Simulation summary

compound  space group  system  method  remark  ΔEf [eV/atom]  measured
tetragonal Sr₂PtAuIn₁₂  I4/mmm  -  DFT-HSE06  -  -0.4  -
trigonal Al₃Cu₃SeS₅  P31m  -  DFT-r2SCAN  -  -0.8  -
trigonal SiSb₄Te₇  P3̄m1  -  DFT-r2SCAN  doubtful: it includes the strain energy of another functional's geometry  -0.1  -
monoclinic Cu₂SiSe₃  Cc  -  AM05  doubtful: it includes the strain energy of another functional's geometry  -0.2  -
tetragonal U₂Ta  I4/mmm  -  DFT-r2SCAN  -  0.2  -
monoclinic C₄H₄Br₂HgN₂  C2/c  -  r2SCAN+D3(BJ)  -  -0.1  -
orthorhombic Ca₂Pb  Pnma  -  PBEsol+D3(BJ)  doubtful: it includes the strain energy of another functional's geometry  -0.6  formation enthalpy = -51.5 kcal/mol, or -0.744 eV/atom (298 K)
tetragonal ScCd₂TaO₆  P4/mmm  -  DFT-r2SCAN  -  -2.3  -
rhombohedral Mg₂ScSbO₆  R3  -  BEEF-vdW  -  -2.6  -
trigonal PdNi₆Ag₂In₃  P3m1  -  DFT-PBEsol  -  0.0  -
orthorhombic Na₃BiSe₄  Cmmm  -  DFT-PBEsol  -  -0.6  -
tetragonal In₄GeO₃  I4/mmm  -  MS-PBEl  doubtful: it includes the strain energy of another functional's geometry  -0.5  -
Fe6N  P-31m  -  DFT-PBEsol  -  0.0  -
Cu4Ni  I4/mmm  -  DFT-HSE06  doubtful: it includes the strain energy of another functional's geometry  0.1  -
MnFe14Co  Cmmm  -  DFT-PBEsol  -  0.0  -
Y2W  I4/mmm  -  DFT-PBEsol  -  0.5  -
tetragonal MgScGa₆  P4/mmm  -  DFT-HSE06  doubtful: it includes the strain energy of another functional's geometry  -0.3  -
tetragonal Sr₂Pd₄ZnSi₃  P4̄m2  -  DFT-PBEsol  -  -0.7  -
monoclinic CdBiP  C2  -  BEEF-vdW  -  0.1  -
monoclinic TaMo₃SSe₇  Pm  -  DFT (LDA)  doubtful: it includes the strain energy of another functional's geometry  -0.8  -
C4H15B11Br6Si  P-1  -  r2SCAN+D3(BJ)  doubtful: the cell isn't fully relaxed  -0.4  -
stibivanite (Sb2VO5)  C2/c  spins ferromagnetic  LAK  doubtful: it includes the strain energy of another functional's geometry  -2.0  -
orthorhombic ScCu₃O₆  Cmmm  -  SevenNet-0 (machine-learned potential)  -  -1.2  -
monoclinic NiAg₂CuSn₄  C2/m  -  DFT-r2SCAN  -  0.0  -
trigonal Ti₅S₆Te₄  P3m1  -  PET-OMat-S (machine-learned potential)  doubtful: it includes the strain energy of another functional's geometry  -1.1  -
monoclinic Hg₂TlAlCl₄  Cm  -  DFT-PBEsol  -  -1.0  -
La2PtGa10  I4/mmm  -  SOGGA  -  -0.6  -
monoclinic Cs₂KHSe₂O₈  C2/m  -  PBEsol+D3(BJ)  doubtful: it includes the strain energy of another functional's geometry  -1.4  -
monoclinic Co₂Ni₃  C2/m  -  DFT-r2SCAN  doubtful: it includes the strain energy of another functional's geometry  0.0  -
monoclinic Bi₂InSbTe₆  Pm  -  r2SCAN+rVV10  -  -0.3  -
monoclinic Cd₃ZnS₂Te₂  Pm  -  DFT-PBEsol  -  -0.5  -
tetragonal Mo₄Cr  I4/m  -  PET-OMat-S (machine-learned potential)  -  0.1  -